DFT results

Q: What does DFT (r2SCAN) give for P21/c Hf0.5Zr0.5O2 (+3% biaxial strain relative to the polar phase's (111) plane, lowest-energy orientation for this phase, one Hf16Zr16O64 SQS cell) (remark: not checked against measurements)?
A: The energy referenced to the polar Pca21 film is -54.2 meV per formula unit.

Task: estimate the DFT-PBEsol result for vacancy-compensated Sr-doped ZrO2 in the antipolar Pbca structure, 3.12% Sr on cation sites, 1.56% V_O on O sites (-2% biaxial strain relative to the polar phase's (001) plane, lowest-energy orientation for this phase, one Zr31SrO63 SQS cell) (remark: not checked against measurements).
Answer: energy referenced to the polar Pca21 film -39.3 meV per formula unit